compound; symmetry; case; theory; remark; result
monoclinic ZrO2; -; substitutional Ni impurity at the Zr site, charge +1, spin 1/2, about C1 symmetry, nucleus: O with 1 Ni at 1.93 Å and 2 Zr at 2.42 to 2.47 Å, with the most spin; hybrid DFT (HSE06); a lower, rearranged state exists; "isotropic ¹⁷O hyperfine constant A_iso -57.0 MHz; anisotropic part b of the ¹⁷O hyperfine interaction (A∥ = a_iso + 2b) -132 MHz; ¹⁷O quadrupole coupling constant -13.3 MHz; η_Q 0.83; N↑ − N↓ in the atom's Voronoi cell 0.934 electrons; net s-electron spin within the atom's projector augmented-wave sphere 0.014 electrons"
GaN; P6_3mc; N primary knock-on atom (PKA), wurtzite, PKA bonded to 4 Ga, 192-atom supercell at 0 K, recoil direction [0.11 0.08 -0.19 -1], 10° from the direction to a bonded neighbor, impact parameter 0.3 Å with the Ga atom 1.9 Å ahead; r2SCAN molecular dynamics; not checked against measurements; "displacement threshold energy E_d for creating a stable defect of any kind 31.1 eV; TDE for Frenkel pair production (PKA or any other atom) 31.1 eV"
one layer of pseudomorphic Ru on W(110); -; -; RPBE; "the clean slab's structure differs between functionals; the added element's arrangement is assumed"; work function φ 4.2 eV
clean MgO(100) surface; -; "surface O atom (bonded to 4 Mg, and to Si of the adsorbate; 0.3 Å above the adsorbate-free surface's top heavy atom) beside intact adsorbed SiH2I2, at a coverage of 0.71/nm²"; PBEsol ΔSCF on r2SCAN+rVV10 geometries; its lab check passed, but had no case like this; "O 1s core-level binding energy (CLBE, from the surface's pre-adsorption vacuum level, aligned to one measured peak) 535.72 eV; ΔBE(O 1s) vs. the substrate peak 1.68 eV"
cubic SiC (3C, F-43m) with 3.12% of the silicon atoms replaced by vanadium (1.5×10²¹ cm⁻³); -; periodically repeated neutral impurity with -42m point symmetry, at the pure host's r2SCAN lattice constants, SOC not included; DFT (r2SCAN); "not checked against measurements; another form is close in energy, and other methods may prefer it"; "computed center of gravity of the majority-spin in-gap impurity band relative to the valence-band maximum 1.28 eV; computed offset from the valence band maximum to the bottom of the majority-spin in-gap dopant band 1.19 eV; computed top of the spin-up (majority) in-gap impurity band, referenced to the valence band top 1.35 eV; electron filling of the in-gap majority-spin dopant band 100 %; V character of the majority-spin in-gap impurity band 82 %; contribution of the atoms neighboring V to the majority-spin in-gap impurity band 4 %"
rutile TiO2; -; substitutional Tc impurity at the Ti site, charge -2, spin 3/2, about Cs symmetry, nucleus: O with 2 Ti at 1.87 to 2.01 Å and 1 Tc at 1.97 Å, 1.97 Å from the atom with the most spin; r2SCAN on HSE06 geometries; "this charge is never the stable one; in a test radical the isotropic part was over 25% off the all-electron value"; "isotropic ¹⁷O hyperfine constant A_iso 1.02 MHz; anisotropic part b of the ¹⁷O hyperfine interaction (A∥ = a_iso + 2b) 0.55 MHz"
ZrSi2; Cmcm; Cd solute, element-rich limits at μ_i = μ_i(pure element) or where a vacancy formation energy reaches zero, other compounds neglected; PBEsol on r2SCAN geometries; the same calculation in r2SCAN missed its lab check; "equilibrium activation energy Q for diffusion via Si vacancies in the Zr-rich limit, measured from its lowest-energy site 1.31 eV; activation energy for Si-vacancy-mediated diffusion at equilibrium under Si-rich conditions, referenced to the most stable site 2.45 eV"
amorphous Ga-Zn-O with Ga:Zn = 1:1; -; "Ga atom (with a share of the trapped electrons; neighbours O at 1.85, 1.87 and 1.89 Å; nearest metal Ga at 2.46 Å; 1.64 Å from the defect) at an O vacancy with one H 2.2 Å away (charge -1; as H on metal; the missing O was bonded to 2 Ga and 2 Zn; the metals nearest to the vacant site are Ga at 1.4 Å, Ga at 1.6 Å, Zn at 2.1 Å, Zn at 2.6 Å and Zn at 2.7 Å)"; DFT (r2SCAN); "such values missed their lab check; a learned potential made the glass; metals trap two of the electrons; the sign means little, as η is near 1"; "⁷¹Ga quadrupole coupling constant (C_Q) 19.8 MHz; asymmetry parameter η of the electric field gradient tensor 0.90"
AlN; -; Ga-N pair (Ga_Al–N_i), charge +1, spin 1, about Cs symmetry, nucleus: N with 4 Al at 1.84 to 1.91 Å, 3.63 Å from the atom with the most spin, mean of 2 alike; hybrid DFT (HSE06); -; atomic p spin population ρ_p (PAW sphere) 0.018 electrons
ferroelectric orthorhombic HfO2; -; C-Sc pair (C_O–Sc_Hf), charge +3, at a 3-fold site of O, C1 symmetry, local vibrational mode: the 2nd highest of 3, an asymmetric O-C-O stretch; RPBE at r2SCAN's lattice; its lab check passed, but had no case like this; harmonic vibrational wavenumber 1132 cm-1
the aqueous cleavage of the Si-N bond of Si(NHSiH3)2(OH)-NHSiH3 (a cluster model of silicon nitride) by H2O2 (keeping its O-O bond); -; 3 further explicit waters, etchant at 1 mol/L, associative path; LC-ωPBE-D3(BJ)/SMD//B3LYP-D4; "this method missed its lab check; ωB97M-V's Si-N barriers are far below those from measured etch rates"; "ΔG‡ at 25 °C (maximum rise in G from the reactants or any prior minimum) 96.6 kJ/mol; log10 of the pseudo-first-order Eyring rate constant per bond in s⁻¹ at 25 °C and 1 mol/L etchant -4.1"
Al0.25Ga0.75N with SiO2 films on its polar faces; -; "N atom (bonded to 1 Si at 1.80 Å and 3 Ga at 2.00 to 2.02 Å; 3.3 Å from the defect's centre; 0.5 Å into the Al0.25Ga0.75N from the interface at the N face (000-1) of Al0.25Ga0.75N) at an N dangling bond (backed by two Al and one Ga) with O in place of the N (charge 0; 1.0 Å into the Al0.25Ga0.75N from the interface at the N face (000-1) of Al0.25Ga0.75N) in a stack"; r2SCAN ΔSCF on HSE06 geometries; "atoms' shifts narrowly missed their lab check; one small model of the interface"; ΔE_B(N 1s) with respect to the mean E_B inside the Al0.25Ga0.75N without the defect 1.02 eV